Simulation summary

1. Sr6YGa(BO3)6 (R-3), at 600 K: DFT (r2SCAN) median phonon MFP for thermal transport 9.8 nm, median phonon group velocity (heat-carrying modes) 2.9 km/s, median lifetime of heat-carrying phonons 2.5 ps
2. perovskite RbCuF3 (#140), temp. 300 K: DFT (r2SCAN) frequency below which phonons contribute 50% of κ_L in 100 nm grains 76 1/cm, frequency below which phonons contribute 90% of κ_L in 100 nm grains 299 1/cm
3. CaZnOS (Cmc21): DFT (r2SCAN) electron Fröhlich parameter α_e 1.18, stabilisation energy of the electron polaron 62 meV, m*_pol (electron) 0.38 m_0, hole–LO-phonon Fröhlich coupling α_h 1.90, polaron binding energy E_p (holes) 101 meV, polaron effective mass m_p* (holes) 1.0 m_0
4. Sr3Ti2MoO9 (C2/m): r2SCAN+U and PBEsol+U static k value 77.6